Within PET-OMat-S (machine-learned potential), As2Ga3P in C2/c (remark: doubtful) is found to have a total energy with respect to the C2/m configuration with 56% unlike-atom pairs of 0.600 meV per atom.